Simulation summary

Within r2SCAN-D4//ωB97X-D3(BJ), gaseous AlClBr2 (name: dibromochloroaluminium) is found to have an adiabatic ionization energy (AIE) of 10.33 eV.
gaseous WCl5(OiPr) (name: pentachloro(isopropoxo)tungsten) was studied in B2GP-PLYP-D3(BJ)//ωB97X-D3(BJ) (remark: not checked against measurements; the ion is at best metastable), where its adiabatic ionization energy (AIE) equals 9.54 eV.
Within CCSD(T)//ωB97X-D3(BJ), gaseous TiF2 (name: titanium difluoride) (remark: not checked against measurements) is found to have an adiabatic ionization energy (AIE) of 7.88 eV, an AEA of 1.10 eV and a VDE of the anion of 1.16 eV.
gaseous SiH2F (name: fluorosilyl radical) was studied in PBE0-D3(BJ)//ωB97X-D3(BJ), where its adiabatic ionization energy (AIE) equals 8.20 eV.
Within r2SCAN-D4//ωB97X-D3(BJ), gaseous SiH2I2 (name: diiodosilane) (remark: not checked against measurements) is found to have an adiabatic IP (cation undergoes rearrangement) of 9.17 eV, an AEA of 1.34 eV and a VDE of the anion of 2.58 eV.
gaseous Mo(NMe2)3 (name: tris(dimethylamido)molybdenum) was studied in r2SCAN-D4//ωB97X-D3(BJ) (remark: not checked against measurements; a ground state's spin is unsure), where its adiabatic ionization energy (AIE) equals 5.46 eV.
Within ωB97M-V//ωB97X-D3(BJ), gaseous CH3NHCCHC(CH3)NCH3 (remark: not checked against measurements) is found to have an adiabatic ionization energy (AIE) of 5.77 eV.
Within r2SCAN-D4//ωB97X-D3(BJ), gaseous SiH3(SiMe3) (name: (trimethylsilyl)silane) is found to have an adiabatic ionization energy (AIE) of 8.34 eV.
gaseous Rh(NMe2) (name: (dimethylamido)rhodium) was studied in r2SCAN-D4//ωB97X-D3(BJ) (remark: not checked against measurements; a ground state's spin is unsure), where its adiabatic ionization energy (AIE) equals 6.71 eV.
gaseous SeO2 (name: selenium dioxide) was studied in B2GP-PLYP-D3(BJ)//ωB97X-D3(BJ) (remark: not checked against measurements), where its adiabatic ionization energy (AIE) equals 11.82 eV, its vertical electron affinity EA_v equals 1.49 eV and its VDE of the anion equals 1.86 eV.
gaseous WMe3 (name: trimethyltungsten) was studied in ωB97M-V//ωB97X-D3(BJ) (remark: not checked against measurements; a ground state's spin is unsure), where its adiabatic ionization energy (AIE) equals 6.92 eV.
Within ωB97M-V//ωB97X-D3(BJ), gaseous NiCl2(NH3) (name: amminedichloronickel) (remark: not checked against measurements; a ground state's spin is unsure; spin-contaminated) is found to have an adiabatic ionization energy (AIE) of 9.88 eV.
Within B2GP-PLYP-D3(BJ)//ωB97X-D3(BJ), gaseous BMe2(NHtBu) (name: (tert-butylamino)dimethylborane) (remark: not checked against measurements) is found to have an adiabatic ionization energy (AIE) of 8.58 eV.
gaseous SO3 (name: sulfur trioxide) was studied in B2GP-PLYP-D3(BJ)//ωB97X-D3(BJ) (remark: not checked against measurements), where its adiabatic ionization energy (AIE) equals 12.97 eV, its vertical electron affinity EA_v equals 0.59 eV and its VDE of the anion equals 3.40 eV.
gaseous ScF2 (name: scandium difluoride) was studied in CCSD(T)//ωB97X-D3(BJ), where its adiabatic ionization energy (AIE) equals 7.03 eV.
gaseous GaI3 (name: gallium triiodide) was studied in CCSD(T)//ωB97X-D3(BJ) (remark: not checked against measurements), where its adiabatic ionization energy (AIE) equals 9.34 eV and its AEA equals 2.10 eV.
Within PBE0-D3(BJ)//ωB97X-D3(BJ), gaseous GaCl (name: gallium monochloride) (remark: not checked against measurements) is found to have an adiabatic ionization energy (AIE) of 9.82 eV, an AEA of 0.27 eV and a VDE of the anion of 0.37 eV.
Within ωB97M-V//ωB97X-D3(BJ), gaseous BEt2 (name: diethylboron) is found to have an adiabatic ionization energy (AIE) of 5.74 eV.
gaseous IrBr2 (name: iridium dibromide) was studied in PBE0-D3(BJ)//ωB97X-D3(BJ) (remark: not checked against measurements; a ground state's spin is unsure), where its adiabatic ionization energy (AIE) equals 9.44 eV.
Within r2SCAN-D4//ωB97X-D3(BJ), gaseous LaCl2Br (name: bromodichlorolanthanum) (remark: not checked against measurements) is found to have an adiabatic ionization energy (AIE) of 9.55 eV, a vertical electron affinity EA_v of 1.48 eV, an AEA of 1.54 eV and a VDE of the anion of 1.67 eV.
Within B2GP-PLYP-D3(BJ)//ωB97X-D3(BJ), gaseous OsCp2 (name: bis(cyclopentadienyl)osmium) (remark: not checked against measurements) is found to have an adiabatic ionization energy (AIE) of 7.07 eV.
gaseous NiO2 (name: nickel dioxide) was studied in B2GP-PLYP-D3(BJ)//ωB97X-D3(BJ) (remark: this method's mean absolute error is over its lab check's limit; a ground state's spin is unsure), where its adiabatic ionization energy (AIE) equals 10.15 eV.
gaseous FeCp(CO)2 (name: dicarbonyl(cyclopentadienyl)iron) was studied in r2SCAN-D4//ωB97X-D3(BJ), where its adiabatic ionization energy (AIE) equals 7.40 eV.
gaseous AlCl(NMe2)2 (name: chlorobis(dimethylamido)aluminium) was studied in PBE0-D3(BJ)//ωB97X-D3(BJ) (remark: not checked against measurements), where its adiabatic ionization energy (AIE) equals 7.74 eV, its AEA equals 0.34 eV and its VDE of the anion equals 1.52 eV.
gaseous RuO2Br (name: bromodioxoruthenium) was studied in PBE0-D3(BJ)//ωB97X-D3(BJ) (remark: not checked against measurements; a ground state's spin is unsure), where its adiabatic ionization energy (AIE) equals 10.18 eV.
Within ωB97M-V//ωB97X-D3(BJ), gaseous CF2BrCF2 (remark: not checked against measurements) is found to have an adiabatic ionization energy (AIE) of 8.69 eV.
gaseous CH3CH2CHC(O)OH was studied in ωB97M-V//ωB97X-D3(BJ) (remark: not checked against measurements), where its adiabatic IP (cation undergoes rearrangement) equals 6.62 eV.
Within CCSD(T)//ωB97X-D3(BJ), gaseous Ru(CO)(NH3) (name: ammine(carbonyl)ruthenium) (remark: not checked against measurements; a ground state's spin is unsure) is found to have an adiabatic ionization energy (AIE) of 6.61 eV.
Within ωB97M-V//ωB97X-D3(BJ), gaseous (CH3)3CNCHCHN (remark: not checked against measurements) is found to have an adiabatic ionization energy (cation is a weakly bound complex of fragments) of 5.90 eV.
Within r2SCAN-D4//ωB97X-D3(BJ), gaseous Al(NMe2) (name: (dimethylamido)aluminium) (remark: not checked against measurements) is found to have an adiabatic ionization energy (AIE) of 7.70 eV.
gaseous C2F5 (name: pentafluoroethyl radical) was studied in ωB97M-V//ωB97X-D3(BJ), where its adiabatic ionization energy (AIE) equals 9.14 eV and its AEA equals 1.94 eV.
Within ωB97M-V//ωB97X-D3(BJ), gaseous ZrF3(NMe3) (name: trifluoro(trimethylamine)zirconium) (remark: not checked against measurements) is found to have an adiabatic ionization energy (AIE) of 5.51 eV.